Computed values

Compound, Symmetry, System, Method, Remark, Result
CsCdI2Br, Pmmm, "+2.4% strain along [010], no Poisson relaxation", DFT (PBEsol), -, "energy relative to the unstrained cell 2.866 meV/atom; uniaxial stress, positive in tension 1.061 GPa"
Sc3SbSe6, -, atomically thin sheet, DFT (PBE), doubtful, ionization energy 6.48 eV